r2SCAN+rVV10 run on monoclinic (P21/c) Hf₀.₅Zr₀.₅O₂ with Al on 6.25% of cation sites and F on 3.12% of anion sites, zero stress, one Hf₁₅Zr₁₅Al₂O₆₂F₂ special quasirandom structure (SQS) finished: effective coordination number of Al = 5.4, mean bond length of Al = 1.932 Å, effective coordination number of Hf = 6.6, mean bond length of Hf = 2.122 Å, effective coordination number of Zr = 6.6, mean bond length of Zr = 2.131 Å
r2SCAN+rVV10 run on layered hexagonal (held flat) AlN with Y on 33.3% of the cation sites, clamped to the wurtzite phase's (0001) plane at +2% biaxial strain, one quasi-random Al32Y16N48 cell finished: effective coordination number of Al = 3.6, mean bond length of Al = 1.903 Å, effective coordination number of Y = 4.4, mean bond length of Y = 2.217 Å, effective coordination number of N = 3.3, mean bond length of N = 1.953 Å
r2SCAN+rVV10 run on zinc blende Al0.67Sc0.33N with Mg on 8.33% of the cation sites and Si on 8.33% of the cation sites, stress-free, one quasi-random Al24Sc16Si4Mg4N48 cell finished: effective coordination number of Al = 4.0, mean bond length of Al = 1.909 Å, effective coordination number of Sc = 3.9, mean bond length of Sc = 2.069 Å, effective coordination number of Mg = 4.0, mean bond length of Mg = 2.071 Å